First-principles data

When a 2D sheet of ordered GaSe0.5S0.5 [P6_3mc, #186] (2-layer) is calculated with HSE06@PBE, the computed smallest direct gap is 2.668 eV.